{"compound": "WMoN2", "space_group": "P-3m1", "system": "+1.6% biaxial strain in the (0001) plane", "method": "PBE", "strain normal to the (0001) plane [%]": -0.978}
{"compound": "IrMoO₅", "space_group": "Amm2, No. 38", "system": "+2.4% biaxial strain in the (001) plane, other dimensions held", "method": "LDA", "density of states within about 0.2 eV of the Fermi level [states/eV per atom]": 0.304, "energy relative to the unstrained cell [meV/atom]": 27.94, "mean in-plane stress, positive in tension [GPa]": 13.63}
{"compound": "NiFePBr", "system": "nanosheet", "method": "PBEsol", "remark": "doubtful", "work function [eV]": 4.78}
{"compound": "Ti₅CN₄", "space_group": "I4/m, No. 87", "system": "+1.6% biaxial strain in the (001) plane", "method": "PBE", "volume [Å³/atom]": 9.9}